Simulation summary

At the r2SCAN+rVV10 level, calcium niobium oxynitride in No. 100 shows a magnetic moment of 0.00 Bohr magnetons per atom.

According to r2SCAN meta-GGA, Cs3AgO in P63/mmc has a magnetic moment of 0.00 Bohr magnetons per atom.

At the DFT (PBEsol) level, AlNiZr in No. 189 shows a magnetic moment of 0.00 Bohr magnetons per atom.

At the r2SCAN meta-GGA level, costibite (cobalt sulfoantimonide) shows a magnetic moment of 0.00 Bohr magnetons per atom.